Computed values

- YAl3Te6 (P2/m), no spin: r2SCAN+rVV10 crystal density 4.69 g/cm^3, cohesive energy per atom 3.79 eV/atom
- SnCu3O5 (Pna2_1, No. 33): r2SCAN+U shear elastic modulus 53 GPa, E 142 GPa
- Au2Ga2SiO4 (P1): r2SCAN V/N 14 Å³/atom
- C2SO4F4 (P2_1/c, No. 14): r2SCAN+rVV10 crystal density 2.32 g/cm^3, energy above the lowest-energy combination of other phases 191 meV per atom, cohesive energy per atom 4.48 eV/atom
- Os3TaZr3Si2 (P-62m, No. 189), (11-21)-oriented surface: r2SCAN surface energy 2.4 J/m^2
- Y2BiO5 (P-1): r2SCAN+rVV10 crystal density 6.69 g/cm^3, energy above the lowest-energy combination of other phases 46 meV per atom, cohesive energy per atom 6.07 eV/atom
- Al4CoY (Pmma, No. 51): r2SCAN crystal density 4.20 g/cm^3, energy above the lowest-energy combination of other phases 5 meV per atom, cohesive energy per atom 4.38 eV/atom, D(EF) 0.29 per eV per atom
- PdLaSb (F-43m, No. 216): r2SCAN crystal density 7.65 g/cm^3, energy above the lowest-energy combination of other phases 23 meV per atom, cohesive energy per atom 4.77 eV/atom
- GeV2O6 (P42/mnm): r2SCAN crystal density 5.19 g/cm^3, energy above the lowest-energy combination of other phases 17 meV per atom, cohesive energy per atom 5.71 eV/atom
- In2SiSe5 (Pc, No. 7): r2SCAN+rVV10 net magnetic moment μ 0.0 μ_B/atom
- GaMnEr (Pnma, No. 62): r2SCAN (remark: 4f moments left out) largest atomic magnetic moment 3.86 Bohr magnetons, magnetization 0.00 T, magnitude of the spin polarization at the Fermi level 0.00 %, min(E_non-FM) − EFM -79 meV per magnetic atom
- La2ZrO5 (P21/c): r2SCAN crystal density 6.55 g/cm^3, energy above the lowest-energy combination of other phases 17 meV per atom, cohesive energy per atom 7.22 eV/atom
- Ni4Co5MgY2 (Cm, No. 8): r2SCAN net magnetic moment μ 0.7 μ_B/atom
- chalcopyrite zinc germanium arsenide: r2SCAN+rVV10 crystal density 5.37 g/cm^3, cohesive energy per atom 3.18 eV/atom; vs lab value: density 5.32 g/cm³ (chalcopyrite)
- AlInAg2O4 (R-3m, No. 166): r2SCAN net magnetic moment μ 0.0 μ_B/atom
- NbAlN2 (P6_3/mmc, No. 194): r2SCAN net magnetic moment μ 0.0 μ_B/atom